{"formula": "wurtzite GaN", "sg": "P63mc", "case": "Mn on Ga's site, charge -1, spin 5/2, about C3v symmetry, nucleus: Ga with 4 N at 1.91 to 1.96 Å, 3.18 Å from the atom with the most spin, mean of 3 alike", "xc": "r²SCAN on HSE06 geometries", "quadrupole coupling eQVzz/h of ⁶⁹Ga [MHz]": -10.1, "net spin on the atom (in its Voronoi cell) [electrons]": 0.008}